Computed values

| Crystal | System | Functional | Result |
|---|---|---|---|
| isolated Fe⁰–Ir⁰ atom pair | lowest-energy electronic state found | scalar-relativistic r²SCAN | highest occupied orbital energy (0.7 Å apart) -4.78 eV; highest occupied orbital energy (0.8 Å apart) -4.57 eV; highest occupied orbital energy (0.9 Å apart) -4.50 eV; highest occupied orbital energy (1 Å apart) -4.40 eV; highest occupied orbital energy (1.1 Å apart) -3.69 eV; highest occupied orbital energy (1.2 Å apart) -3.76 eV |
| isolated Al⁰–As⁰ atom pair | lowest-energy electronic state found | scalar-relativistic r²SCAN | highest occupied orbital energy (1.1 Å apart) -7.00 eV; highest occupied orbital energy (1.2 Å apart) -7.06 eV; highest occupied orbital energy (1.3 Å apart) -7.03 eV; highest occupied orbital energy (1.4 Å apart) -6.68 eV; highest occupied orbital energy (1.5 Å apart) -6.37 eV; highest occupied orbital energy (1.6 Å apart) -6.10 eV |
| isolated Cr⁰–Tl⁰ atom pair | lowest-energy electronic state found | scalar-relativistic r²SCAN | highest occupied orbital energy (2.2 Å apart) -3.23 eV; highest occupied orbital energy (2.4 Å apart) -3.48 eV; highest occupied orbital energy (2.6 Å apart) -3.49 eV |
| isolated Si⁰–Ti⁰ atom pair | lowest-energy electronic state found | scalar-relativistic r²SCAN | highest occupied orbital energy (1 Å apart) -2.74 eV; highest occupied orbital energy (1.1 Å apart) -3.37 eV; highest occupied orbital energy (1.2 Å apart) -3.46 eV; highest occupied orbital energy (1.3 Å apart) -3.37 eV; highest occupied orbital energy (1.4 Å apart) -3.10 eV; highest occupied orbital energy (1.5 Å apart) -3.80 eV |
| isolated O⁰–Tl⁰ atom pair | lowest-energy electronic state found | scalar-relativistic r²SCAN | highest occupied orbital energy (1.8 Å apart) -6.48 eV |
| isolated Cd⁰–Bi⁰ atom pair | lowest-energy electronic state found | scalar-relativistic r²SCAN | highest occupied orbital energy (2.6 Å apart) -4.28 eV; highest occupied orbital energy (2.8 Å apart) -4.43 eV |
| an isolated pair of neutral Si and In atoms | lowest electronic state found | scalar-relativistic r²SCAN | highest occupied orbital energy (0.25 Å apart) -5.83 eV; highest occupied orbital energy (0.3 Å apart) -6.67 eV; highest occupied orbital energy (0.35 Å apart) -4.55 eV; highest occupied orbital energy (0.4 Å apart) -1.31 eV; highest occupied orbital energy (0.45 Å apart) -1.44 eV; highest occupied orbital energy (0.5 Å apart) -1.42 eV |
| isolated Mo⁰–Cs⁰ atom pair | lowest-energy electronic state found | scalar-relativistic r²SCAN | highest occupied orbital energy (1.4 Å apart) -4.30 eV; highest occupied orbital energy (1.5 Å apart) -3.58 eV; highest occupied orbital energy (1.6 Å apart) -3.09 eV; highest occupied orbital energy (1.8 Å apart) -2.96 eV; highest occupied orbital energy (2 Å apart) -2.73 eV; highest occupied orbital energy (2.2 Å apart) -3.14 eV |
| isolated Ba⁰–Tl⁰ atom pair | lowest-energy electronic state found | scalar-relativistic r²SCAN | highest occupied orbital energy (2.6 Å apart) -3.05 eV; highest occupied orbital energy (2.8 Å apart) -3.16 eV |
| an isolated pair of neutral Zn and Y atoms | lowest electronic state found | scalar-relativistic r²SCAN | highest occupied orbital energy (0.6 Å apart) -3.64 eV; highest occupied orbital energy (0.7 Å apart) -3.63 eV; highest occupied orbital energy (0.8 Å apart) -3.28 eV; highest occupied orbital energy (0.9 Å apart) -3.19 eV; highest occupied orbital energy (1 Å apart) -3.14 eV; highest occupied orbital energy (1.1 Å apart) -3.06 eV |
| isolated Na⁰–Kr⁰ atom pair | lowest-energy electronic state found | scalar-relativistic r²SCAN | highest occupied orbital energy (3 Å apart) -2.85 eV; highest occupied orbital energy (3.25 Å apart) -2.92 eV; highest occupied orbital energy (3.5 Å apart) -2.98 eV |
| an isolated pair of neutral Sr and Sb atoms | lowest electronic state found | scalar-relativistic r²SCAN | highest occupied orbital energy (0.7 Å apart) -4.16 eV; highest occupied orbital energy (0.8 Å apart) -3.73 eV; highest occupied orbital energy (0.9 Å apart) -3.60 eV; highest occupied orbital energy (1 Å apart) -3.45 eV; highest occupied orbital energy (1.1 Å apart) -3.16 eV; highest occupied orbital energy (1.2 Å apart) -2.77 eV |
| isolated Kr⁰–Pd⁰ atom pair | lowest-energy electronic state found | scalar-relativistic r²SCAN | highest occupied orbital energy (1.3 Å apart) -6.27 eV; highest occupied orbital energy (1.4 Å apart) -6.11 eV; highest occupied orbital energy (1.5 Å apart) -5.99 eV; highest occupied orbital energy (1.6 Å apart) -5.88 eV; highest occupied orbital energy (1.8 Å apart) -5.43 eV; highest occupied orbital energy (2 Å apart) -4.92 eV |
| isolated As⁰–Hg⁰ atom pair | lowest-energy electronic state found | scalar-relativistic r²SCAN | highest occupied orbital energy (0.8 Å apart) -2.86 eV; highest occupied orbital energy (0.9 Å apart) -5.80 eV; highest occupied orbital energy (1 Å apart) -6.13 eV; highest occupied orbital energy (1.1 Å apart) -5.79 eV; highest occupied orbital energy (1.2 Å apart) -5.55 eV; highest occupied orbital energy (1.3 Å apart) -5.37 eV |
| isolated Hf⁰–Ir⁰ atom pair | lowest-energy electronic state found | scalar-relativistic r²SCAN | highest occupied orbital energy (0.45 Å apart) -3.47 eV; highest occupied orbital energy (0.5 Å apart) -3.58 eV; highest occupied orbital energy (0.6 Å apart) -3.10 eV; highest occupied orbital energy (0.7 Å apart) -3.21 eV; highest occupied orbital energy (0.8 Å apart) -3.49 eV; highest occupied orbital energy (0.9 Å apart) -3.49 eV |
| an isolated pair of neutral Si and Bi atoms | lowest electronic state found | scalar-relativistic r²SCAN | highest occupied orbital energy (0.6 Å apart) -3.20 eV; highest occupied orbital energy (0.7 Å apart) -3.28 eV; highest occupied orbital energy (0.8 Å apart) -2.90 eV; highest occupied orbital energy (0.9 Å apart) -3.09 eV; highest occupied orbital energy (1 Å apart) -3.36 eV; highest occupied orbital energy (1.1 Å apart) -3.62 eV |
| an isolated pair of neutral Sc and W atoms | lowest electronic state found | scalar-relativistic r²SCAN | highest occupied orbital energy (0.7 Å apart) -4.72 eV; highest occupied orbital energy (0.8 Å apart) -5.51 eV; highest occupied orbital energy (0.9 Å apart) -5.11 eV; highest occupied orbital energy (1 Å apart) -4.63 eV; highest occupied orbital energy (1.1 Å apart) -4.38 eV; highest occupied orbital energy (1.2 Å apart) -4.31 eV |
| isolated Mn⁰–Hf⁰ atom pair | lowest-energy electronic state found | scalar-relativistic r²SCAN | highest occupied orbital energy (0.7 Å apart) -2.34 eV; highest occupied orbital energy (0.8 Å apart) -2.79 eV; highest occupied orbital energy (0.9 Å apart) -2.93 eV; highest occupied orbital energy (1 Å apart) -2.98 eV; highest occupied orbital energy (1.1 Å apart) -3.02 eV; highest occupied orbital energy (1.2 Å apart) -3.12 eV |
| isolated Ne⁰–Br⁰ atom pair | lowest-energy electronic state found | scalar-relativistic r²SCAN | highest occupied orbital energy (0.45 Å apart) -4.42 eV; highest occupied orbital energy (0.5 Å apart) -5.05 eV; highest occupied orbital energy (0.6 Å apart) -4.38 eV; highest occupied orbital energy (0.7 Å apart) -3.91 eV; highest occupied orbital energy (0.8 Å apart) -3.71 eV; highest occupied orbital energy (0.9 Å apart) -3.56 eV |
| isolated Cl⁰–Pd⁰ atom pair | lowest-energy electronic state found | scalar-relativistic r²SCAN | highest occupied orbital energy (2 Å apart) -5.87 eV |
| isolated Si⁰–Pb⁰ atom pair | lowest-energy electronic state found | scalar-relativistic r²SCAN | highest occupied orbital energy (0.6 Å apart) -2.12 eV; highest occupied orbital energy (0.7 Å apart) -3.58 eV; highest occupied orbital energy (0.8 Å apart) -6.53 eV; highest occupied orbital energy (0.9 Å apart) -7.62 eV; highest occupied orbital energy (1 Å apart) -7.09 eV; highest occupied orbital energy (1.1 Å apart) -6.78 eV |
| He + He system (two neutral atoms in free space) | lowest-energy electronic state found | scalar-relativistic r²SCAN | highest occupied orbital energy (0.6 Å apart) -5.17 eV; highest occupied orbital energy (0.7 Å apart) -6.58 eV; highest occupied orbital energy (0.8 Å apart) -8.11 eV; highest occupied orbital energy (0.9 Å apart) -9.58 eV; highest occupied orbital energy (1 Å apart) -10.89 eV; highest occupied orbital energy (1.1 Å apart) -12.00 eV |
| an isolated pair of neutral Nb and Cs atoms | lowest electronic state found | scalar-relativistic r²SCAN | highest occupied orbital energy (0.35 Å apart) -4.89 eV; highest occupied orbital energy (0.4 Å apart) -4.53 eV; highest occupied orbital energy (0.45 Å apart) -3.78 eV; highest occupied orbital energy (0.5 Å apart) -4.18 eV; highest occupied orbital energy (0.6 Å apart) -2.89 eV; highest occupied orbital energy (0.7 Å apart) -3.13 eV |
| isolated Mg⁰–Ir⁰ atom pair | lowest-energy electronic state found | scalar-relativistic r²SCAN | highest occupied orbital energy (1.2 Å apart) -3.55 eV; highest occupied orbital energy (1.3 Å apart) -3.97 eV; highest occupied orbital energy (1.4 Å apart) -4.32 eV; highest occupied orbital energy (1.5 Å apart) -4.01 eV; highest occupied orbital energy (1.6 Å apart) -4.42 eV; highest occupied orbital energy (1.8 Å apart) -4.09 eV |